Simulation summary

* CrYTeO6 (P-31c): r²SCAN+U volumetric mass density 5.48 g/cm³, energy above the lowest-energy combination of other phases -15 meV/atom
* PtTl2I6 (P21/c): r²SCAN+rVV10, without spin-orbit coupling, averaged at 300 K avg. mh* 1.39 mₑ
* half-Heusler HfCoBi (F-43m), (100) surface, no spin: r²SCAN surface energy γ 1.77 J/m²
* Sc2Ba2O5 (Pbam): DD-RSH-CAM with spin-orbit coupling calculated bandgap energy 5.43 eV
* Hf4O5N2 (I4cm): r²SCAN volumetric mass density 10.41 g/cm³, energy above the lowest-energy combination of other phases 112 meV/atom, cohesive energy 7.57 eV/atom
* Ca10Sc2N7 (P-3m1): r²SCAN shear elastic modulus 19 GPa, E 49 GPa
* Ni3CdZn2Al12 (P4/mmm): r²SCAN volume per atom 16.6 Å³ per atom
* ScSbTe3 (R3m): r²SCAN volumetric mass density 5.67 g/cm³, energy above the lowest-energy combination of other phases 16 meV/atom, cohesive energy 3.45 eV/atom
* Sn2SbAs (R-3m): PBEsol shear elastic modulus 31 GPa, E 80 GPa
* PrAgO2 (R-3m): r²SCAN+rVV10 volumetric mass density 6.20 g/cm³
* Cd6Nd2O9 (P-31m): r²SCAN (remark: 4f moments left out) total magnetic moment per atom 0.00 μB per atom
* Ni11O18 (C2/m): r²SCAN+U E_f -0.85 eV/atom